Al₂O₃ on arsenic-terminated (001) In₀.₅Ga₀.₅As, As atom (bonded to 1 O at 1.79 Å, 1 Ga at 2.56 Å and 1 In at 2.70 Å; bonded to the added O; 0.9 Å into the In0.5Ga0.5As from the interface) at an As dangling bond (backed by one As, one Ga and one In) with O in place of the As (charge 0; 1.5 Å into the In0.5Ga0.5As from the interface) in a stack by PBEsol ΔSCF on HSE06 geometries (remark: atoms' shifts narrowly missed their lab check; one small model of the interface; the alloy is an ordered stand-in) → As 3d core-level shift (CLS) from the mean binding energy inside the In₀.₅Ga₀.₅As in the absence of the defect 0.37 eV, As 3d core-level shift in the initial-state approximation, relative to the average for atoms inside the In₀.₅Ga₀.₅As in the absence of the defect 0.27 eV, final-state contribution to the As 3d binding-energy shift relative to the mean line inside defect-free In₀.₅Ga₀.₅As 0.10 eV
zinc-blende GaAs (F-43m), Be on Ga's site next to Ga on As's site, charge -1, atom: As with 1 Be at 2.21 Å and 3 Ga at 2.46 to 2.47 Å, 2.2 Å from the defect by HSE06 ΔSCF on r²SCAN geometries (remark: such values missed their lab check; one k-point can split like atoms by about 0.3 eV) → As 3d XPS chemical shift relative to the defect-free host -0.28 eV